Computed values

Formula, Space group, Theory, Magnetization M [Bohr magnetons per atom]
Ca3Ga2Si2, Immm, r2SCAN, 0.0